Simulation summary

| compound | case | method | remark | result |
|---|---|---|---|---|
| non-crystalline HfO$_{2}$ carrying 6.7 OH per nm² of surface | C atom (bonded to 3 H and C) of intact adsorbed MeCHO, adsorption density 0.84 nm⁻² | PBEsol ΔSCF on r2SCAN+rVV10 geometries | not checked against measurements; one small patch, and a learned potential made the glass; a bond of the surface opens | core-level C 1s binding-energy shift (relative to C bonded to 3 H and C in gaseous MeCHO) -1.93 eV |
| Si–Si bond rupture on H₂O attack in aqueous medium (silicon represented by the cluster SiH$_{2}$(SiH$_{3}$)–SiH$_{3}$) | microsolvated by 3 additional waters, in pure water, direct adduct-free channel, not the lowest channel located | ωB97M-V/C-PCM//B3LYP-D4 | this method missed its lab check | Gibbs energy barrier at 25 °C (largest rise from the reactants or any minimum reached first) 150.4 kJ/mol |